- Ir1 Nb1 Sn1 (F-43m, #216), n-type carriers: r2SCAN + SOC (remark: The undoped crystal's own electrons and holes change the coefficient by 10 μV/K or more up to 10¹⁸ per cm³ at 900 K, and the second set's often at heavier doping and lower temperature too. Those values hang on the gap, and on giving electrons and holes the same relaxation time. HSE06 gives these bands a gap of 1.24 eV) Seebeck coefficient at 600 K (doping 1e+18 per cm³) -530 μV/K, Seebeck coefficient at 600 K (doping 1e+19 per cm³) -335 μV/K, Seebeck coefficient at 600 K (doping 1e+20 per cm³) -156 μV/K, Seebeck coefficient at 600 K (doping 1e+21 per cm³) -58 μV/K
- Tl2PtCl6 (Fm-3m), at 300 K: r2SCAN+rVV10 frequency below which heat is carried (50%) 23 cm-1, frequency below which heat is carried (90%) 79 cm-1
- Al1 Co1 Cr4 S8 (F-43m, #216): r2SCAN and HSE06 static permittivity 12.1
- Ba1 O5 Ti2 (C2/m, #12): DFT (r2SCAN) energy above hull 8 meV/atom, cohesive energy 6.59 eV/atom, density 5.11 g/cm³ [experiment: Ba1 O5 Ti2 (monoclinic, C2): density 5.2 g/cm³ (single crystal)]
- Bi1 Fe1 O6 Sr2 (P21/c, #14): r2SCAN+U energy above hull 0.0 meV/atom, density 6.72 g/cm³, formation energy with spin-orbit coupling -2.140 eV/atom
- BaGeP2 (I-42d): r2SCAN+rVV10 mean on site force constant (Ba) 62 N/m, mean on site force constant (Ge) 187 N/m, mean on site force constant (P) 134 N/m
- L10 NbIr: PBEsol + SOC resistivity at 300 K 17.0 μΩ cm
- rhombohedral AgBiSe2 (R-3m), electrons: HSE06 + SOC Seebeck coefficient at 900 K (doping 1e+18 per cm³) 106 μV/K, Seebeck coefficient at 900 K (doping 1e+19 per cm³) -54 μV/K, Seebeck coefficient at 900 K (doping 1e+20 per cm³) -184 μV/K, Seebeck coefficient at 900 K (doping 1e+21 per cm³) -94 μV/K
- CuCd2GaSe4 (I-42m): r2SCAN+rVV10 and r2SCAN largest longitudinal e 0.21 C/m², largest longitudinal d 3.8 pC/N, largest shear d 8.1 pC/N, size of hydrostatic d 0.0 pC/N, largest longitudinal g 37.3 mV m/N, largest thickness coupling k2 0.4 %
- Hf1 O4 Ti1 (P1, #1), n-type carriers: r2SCAN + SOC (remark: The electrons are so heavy that they may hop rather than move in bands, which the calculation assumes) highest power factor over relaxation time (300 K) 6.2 ×10¹⁰ W/(m K² s), highest power factor over relaxation time (600 K) 8.0 ×10¹⁰ W/(m K² s), highest power factor over relaxation time (900 K) 8.9 ×10¹⁰ W/(m K² s)
- B4 Mo1 Y1 (Pbam, #55): r2SCAN + SOC (remark: The undoped crystal's own electrons and holes change the coefficient by 10 μV/K or more up to 10¹⁸ per cm³ at 300 K, up to 10¹⁹ at 600 K and up to 10²⁰ at 900 K, and the second set's often at heavier doping and lower temperature too. Those values, of which some even have their sign reversed, hang on the gap, and on giving electrons and holes the same relaxation time. r2SCAN usually makes a gap too narrow. HSE06 gives these bands a gap of 0.54 eV) undoped Seebeck coefficient (300 K) 47 μV/K, undoped Seebeck coefficient (600 K) 9 μV/K, undoped Seebeck coefficient (900 K) -14 μV/K
- Mg3 Mn1 Te4 (P-4m2, #115): r2SCAN+rVV10 energy above hull 10 meV/atom, cohesive energy 3.27 eV/atom, density 4.04 g/cm³, formation energy with spin-orbit coupling -0.894 eV/atom
- Ag6TeO6 (R-3), at 300 K: DFT (r2SCAN) lattice thermal conductivity (a) 1.3 W/(m K), lattice thermal conductivity (b) 1.3 W/(m K), lattice thermal conductivity (c) 0.86 W/(m K)
- B2 C2 Y1 (P4/mbm, #127): r2SCAN + SOC (remark: The undoped crystal's own electrons and holes change the coefficient by 10 μV/K or more up to 10²¹ per cm³ at 300 K, up to 10²¹ at 600 K and up to 10²¹ at 900 K, and the second set's often at heavier doping and lower temperature too. Those values, of which some even have their sign reversed, hang on the overlap, and on giving electrons and holes the same relaxation time. r2SCAN can close a real gap. HSE06 gives these bands no gap) undoped Seebeck coefficient (a, 300 K) -2 μV/K, undoped Seebeck coefficient (a, 600 K) -4 μV/K, undoped Seebeck coefficient (a, 900 K) -6 μV/K, undoped Seebeck coefficient (c, 300 K) -10 μV/K, undoped Seebeck coefficient (c, 600 K) -21 μV/K, undoped Seebeck coefficient (c, 900 K) -28 μV/K
- half-Heusler LiZnAs (F-43m): DFT (r2SCAN) energy of formation -0.63 eV per atom
- Al1 Cu2 Ga1 Se4 (I-4, #82), T = 600 K: DFT (r2SCAN) lattice thermal conductivity 3.0 W/(m K), isotopically pure lattice thermal conductivity 3.0 W/(m K), lattice thermal conductivity in 100 nm grains 1.6 W/(m K), lattice thermal diffusivity 1.6 mm²/s, isochoric heat capacity 1.87 MJ/(m³ K), heat capacity weighted anharmonic linewidth percent of frequency 4.5